We ran r²SCAN+D3(BJ)-ATM on Zr2O(0 0 1) [P4_2/mnm] (4.9 Å thin film) and found that its electronic DOS in a window of about ±0.2 eV centered on the Fermi energy is 0.657 states/eV per atom.
We ran MS-B86bl on ScTiNi(10-10) [P-62m] (3.6 Å thin film) and found that its electronic DOS in a window of about ±0.2 eV centered on the Fermi energy is 0.963 states/eV per atom, its spin polarisation near the Fermi level is 10.37 % and its largest on-site spin moment is 1.031 μB.
When ScPtAg(0 0 1) [P4/nmm] (8.7 Å thin film) is calculated with HSEsol+SOC, the electronic DOS in a window of about ±0.2 eV centered on the Fermi energy is 0.559 states/eV per atom.
We ran WC on Sc2C(10-10) [P-3m1] (14.2 Å thin film) and found that its electronic DOS in a window of about ±0.2 eV centered on the Fermi energy is 1.003 states/eV per atom.